With HSE06 on r2SCAN geometries, we obtain for an O atom (bonded to 1 In and 2 Ga; 3.13 Å from the defect) at an O vacancy holding two H (charge +2; as one H on metal and a hydroxyl; the missing O was bonded to 2 In and 2 Zn; nearest metals In at 2.0 Å, In at 2.2 Å, Zn at 2.2 Å, Zn at 2.3 Å and Ga at 3.4 Å) in a-InGaZnO4 at a low density of 5.24 g/cm³ (remark: such values missed their lab check; a learned potential made the glass) a nuclear quadrupole coupling constant C_Q of ¹⁷O of 5.35 MHz.